At the optB86b-vdW level, IrTe$_2$Br (Cmcm) shows a total magnetic moment per atom of 0.00 μ_B/atom.
At the PBEsol level, V$_2$Fe$_3$In (P$\bar{3}$m1) shows a total magnetic moment per atom of 0.00 μ_B/atom.